First-principles data

NaLi2LuF6 (space group R3)
functional: DFT (r2SCAN)
epitaxial strain on GaN(0001) at the optimal symmetry-conserving lattice match: 2.7 %
minimum matching area on GaN(0001) within 2% lattice mismatch: 176 Å²
ε$_{misfit}$ for the best simple lattice match to GaN(0001) without symmetry breaking: 2.7 %
lattice mismatch strain with the GaN(0001) substrate at the best simple match: 2.7 %